1. α-quartz SiO2 [P3221], vacancy of O next to interstitial H, charge 0, spin 1/2, about C1 symmetry, nucleus: O with 2 Si at 1.61 to 1.62 Å, 1.62 Å from the atom with the most spin: PBEsol on HSE06 geometries (remark: this charge is never the stable one) ¹⁷O A_iso -64.4 MHz, electron–nuclear dipolar coupling constant T for ¹⁷O (A∥ = A_iso + 2T) -12.6 MHz, ¹⁷O quadrupolar coupling constant CQ -4.72 MHz, net unpaired spin inside the atomic Voronoi polyhedron 0.083 electrons
2. gas-phase oxidative addition of CH3CH2I to Ru(CO)4 to form Ru(C2H5)I(CO)4: ωB97M-V//ωB97X-D3(BJ) Eckart tunnelling factor κ at 100 °C for the highest TS 1.2, Eckart tunnelling factor κ at 200 °C for the highest TS 1.1, Eckart tunnelling factor κ at 300 °C for the highest TS 1.1, Eckart tunnelling factor κ at 400 °C for the highest TS 1.1
3. nitrogen incorporated in place of oxygen in an amorphous In-Zn-O network (In-to-Zn ratio of 1 to 3), O site, host d(O–Zn) = 1.97, 1.99, 2.06 Å and d(O–In) = 2.22 Å, EF = E_CBM, μ = ½E(N2) and ½E(O2): HISS (remark: a learned potential made the glass; not checked against measurements, and a related check on crystals missed; one site in one model) formation energy in charge state +1 6.08 eV, formation energy in charge state -1 3.66 eV
4. isolated neutral O–Ni diatomic system, lowest-energy state found, with respect to the isolated atoms: scalar-relativistic CCSD(T) (remark: not checked against measurements) interatomic potential at 0.9 Å 40.34 eV, interatomic potential at 1 Å 21.93 eV, interatomic potential at 1.1 Å 10.47 eV, interatomic potential at 1.2 Å 3.550 eV, interatomic potential at 1.3 Å -0.442 eV, interatomic potential at 1.4 Å -2.579 eV
5. formation of MoH(SiH3O)Cl3 from MoOCl3 and SiH4 via gas-phase addition: transition-state theory with Eckart tunneling on CCSD(T)//ωB97X-D3(BJ) (remark: not checked against measurements; may be far slower at low pressure; its basis overbinds saddles with such heavy atoms, so the barrier is probably too low) log10(k∞/cm³ molecule⁻¹ s⁻¹) at 100 °C -24.9, log10(k∞/cm³ molecule⁻¹ s⁻¹) at 200 °C -22.5, log10(k∞/cm³ molecule⁻¹ s⁻¹) at 300 °C -21.0, log10(k∞/cm³ molecule⁻¹ s⁻¹) at 400 °C -19.8
6. amorphous HfO2 with 6.7 OH/nm², reaction O-H* + SiMe2(nBu)(NMe2) → O-SiMe2(nBu)* + HNMe2 (SiMe2(nBu)(NMe2) = butyl(dimethylamino)dimethylsilane), 1.19 nm² supercell, gas pressure 10 Pa: transition-state theory on HSE06-D3(BJ)//r2SCAN+rVV10 (remark: not checked against measurements; one patch of a glass that a learned potential made) EA (Arrhenius) for volatile product desorption at 250 °C 0.84 eV, log10 k_des (k_des in s⁻¹) for the gaseous product at 250 °C 8.4
7. Al_Ga + F near the interface of amorphous Al2O3 on amorphous InGaZnO4, depth in a-InGaZnO4 = 2.2 Å, relative to interface 1: DFT (r2SCAN) (remark: one site in one model; includes a wider rearrangement of the stack; not checked against measurements) E_bind of F (isolated-atom reference, positive = stable against loss of the atom), same charge +1 with and without the atom 2.63 eV, F binding energy with EF at the valence band edge of a-InGaZnO4 (free-atom reference, positive = bound) 1.77 eV
8. amorphous InGaZnO4 with 6.9 OH groups/nm², Zn atom (in C2H5Zn; bonded to C, and to 2 O of the surface) of the adsorbed product of the step O-H* + ZnEt2 → O-ZnEt* + C2H6, adsorbed at an areal density of 0.86/nm²: HSE06 ΔSCF on r2SCAN+rVV10 geometries (remark: its lab check passed, but had no case like this; one small patch, and a learned potential made the glass; the surface is metastable, as it has a lower form; its calibration, in a metal, may not carry over; the product may have lower forms) Zn 2p3/2 core-electron binding energy (CEBE) from the adsorbate-free substrate's vacuum level on a scale anchored to one measured line 1026.95 eV
9. alpha-alumina [R-3c, rhombohedral], point defect Ca_Al, μi = μi(pure element) for every species: rev-vdW-DF2 with HSE06 band edges (remark: not checked against measurements) defect formation energy E^f for a mid-gap Fermi level 2.41 eV, lowest-formation-energy charge state at midgap -1 e
10. cyclo[CH(O)CHCHCHCH]* on Mo(110): RPBE//rev-vdW-DF2 (remark: the same calculation in rev-vdW-DF2 missed its lab check) formation energy referenced to gas-phase H2O, CH4 and H2 5.57 eV
11. gaseous Pd(O2CH)2⁻, doublet, anion of: bis(formato)palladium: ωB97X-D3(BJ) distance between the central Pd atom and a coordinating O atom 2.319 Å, minimum O-Pd-O angle 57 °, max. bond angle O-Pd-O 180 °
12. the reaction CCCCC* → CCC* + C2* on Al-terminated γ-TiAl(110): rev-vdW-DF2 (remark: not checked against measurements) ΔE of reaction with adsorbates at infinite separation 0.17 eV
13. wurtzite GaN alloyed with B at 2.08% of the cation sites, cell and ions relaxed to zero stress, one Ga47BN48 SQS cell, single ferroelectric domain: hybrid DFT (HSE06) (remark: not checked against measurements) stiffness matrix element C11 372 GPa, stiffness matrix element C12 135 GPa, stiffness matrix element C13 98 GPa, stiffness matrix element C33 406 GPa, stiffness matrix element C44 102 GPa
14. wurtzite AlN alloyed with Gd at 16.7% of the cation sites, Al40Gd8N48 SQS (one configuration), (0001) film strained biaxially by -1%, homogeneous +P to -P or reverse switching through the layered hexagonal structure: HSE06 on r2SCAN+rVV10 geometries (remark: 4f levels left out) computed bandgap (at the transition state) 3.39 eV
15. H at an interstitial site in amorphous In-Zn oxide (In:Zn = 1:5 at. ratio): hybrid DFT (HSE06) (remark: a learned potential made the glass; not checked against measurements; the RPA puts such levels lower in energy) site-to-site standard deviation of the charge transition level ε(+1/-1) with the -1 state restricted to the hydride 0.24 eV
16. a Si dangling bond (backed by three N) with added Br near the interface of SiO2 on Si3N4, 2.0 Å into the amorphous Si3N4 from interface 1: hybrid DFT (HSE06) (remark: one site in one model) total spin moment in charge state 0 0.00 Bohr magnetons, Br–Si bond length, the shortest bond of the Br atom, in charge state 0 2.204 Å, IAO charge of the Br atom, charge state 0 -0.19 e
17. the (40-45) twin boundary in WC-type TaN: LAK + Landauer transport (remark: the same calculation in r2SCAN missed its lab check on pure metals' clean boundaries; a lower structure may exist; sensitive to the cell, as the crystal has few channels) resistance-area product 85.0 fΩ m², electron reflection coefficient R (mean) 66.8 %, G/A (Landauer) 0.007862 ×10¹⁵ S/m²
18. Al-terminated Al3Ti(110) slab with W substituted at one Al site 5.4 Å below the surface: rev-vdW-DF2 (remark: this method missed its lab check on pure metals) energy to replace one aluminum atom with tungsten using the elemental solids as reservoirs 1.52 eV
19. LaNi2Si2 [I4/mmm], r2SCAN structure: HSE06 + Boltzmann transport with a constant mean free path (remark: the same calculation in r2SCAN missed its lab check) ordinary low-field Hall coefficient RH for B ∥ a at 295 K (negative for electrons) 1.29 ×10⁻¹⁰ m³/C, ordinary Hall coefficient R0 in the low-field limit (T = 295 K, H ∥ c, negative for electrons) -1.76 ×10⁻¹⁰ m³/C, ordinary RH at 295 K (low-field limit, directional average, negative if electron-like) 0.273 ×10⁻¹⁰ m³/C
20. P21/c monoclinic phase of HfO2 with Ti dopants occupying 12.5% of cation sites, unstressed, disorder represented by a single Hf28Ti4O64 quasirandom cell: DFT (PBEsol) (remark: not checked against measurements) one third of the trace of the optical dielectric tensor 5.24
21. titanium monosilicide (TiSi) [Pnma, orthorhombic], freestanding 0.75-nm-thick (001)-oriented thin film, 12 atomic layers thick, each surface Si/Ti-terminated and cut 1.13 Å above the underlying Si/Ti layer, T = 300 K, current in the [100] direction: PBEsol on rescaled r2SCAN geometries (remark: not checked against measurements) ballistic conductance normalised to width 3.03 G₀/nm, specific ballistic conductance Gb/A 0.315 ×10¹⁵ S/m², (G_bal/A)/(G_bal/A)_bulk 1.24, σ/σ_bulk in the constant relaxation time approximation with τ = τ_bulk 0.649
22. copper (Cu) [Fm-3m, cubic], O bound to a monovacancy, oxygen with 4 Cu in its first coordination shell: DFT (r2SCAN) (remark: rough, from a coarse k-mesh) V_rel 1.4 Å3
23. gaseous ZrCl(NH2)3, name: triamidochlorozirconium: r2SCAN-D4//ωB97X-D3(BJ) (remark: not checked against measurements; the ion is at best metastable; a dipole-bound anion wouldn't show in this basis) adiabatic electron affinity (AEA) -0.11 eV
24. gaseous Zn(SiClF2)Cl: ωB97X-D3(BJ) net dipole moment 0.21 D